Calculated properties

## zincblende indium(III) phosphide, technetium replacing indium (Tc_In), net magnetization 1 μB (q = +1), 0 μB (q = 0)
DD-r²SCAN results
trap level Et − Ev (+/0): 0.47 eV
trap depth Ec − Et (+/0): 1.01 eV

## wurtzite ZnS with Ca on 41.7% of the cation sites, stress-free, one quasi-random Zn28Ca20S48 cell
r²SCAN+rVV10 results
Zn effective coordination number: 3.8
mean bond length around Zn: 2.351 Å
Ca effective coordination number: 4.5
mean bond length around Ca: 2.722 Å
S effective coordination number: 3.5
mean bond length around S: 2.438 Å

## bimolecular gas-phase exchange TaH(CH3O)4 + SiH4 → TaH2(CH3O)3 + SiH3OCH3
ωB97X-D3(BJ) results
S(products) − S(reactants) at 298 K and 1 bar: 37.8 J/(mol K)
zero-point energy correction to the reaction enthalpy: 3.2 kJ/mol

## reaction TiCpCl3* + SiH3* → TiCpCl2* + SiH3Cl* on Si-terminated C49-TiSi2(021) (axes a < c < b)
r²SCAN+rVV10//rev-vdW-DF2 results
remark: this method puts whole depositions too far uphill; an adsorbed state has a lower form, perhaps behind a barrier; the surface itself rearranges
energy change of the surface reaction, each species adsorbed on its own: -0.40 eV